Computed values

[r2SCAN] AgPd₂As (P4/mmm): resistivity times mean free path along worst axis = 14.4 ×10⁻¹⁶ Ω m²